{"formula": "Ir2Te", "sg": "P63/mmc", "xc": "MS2", "mean density of states in a window of roughly ±0.2 eV centred on E_F [states/eV per atom]": 0.934}
{"formula": "Zr4MoCo", "sg": "I422", "case": "at the lattice parameters of Zr4FeCo", "xc": "PBEsol", "mean density of states in a window of roughly ±0.2 eV centred on E_F [states/eV per atom]": 1.154}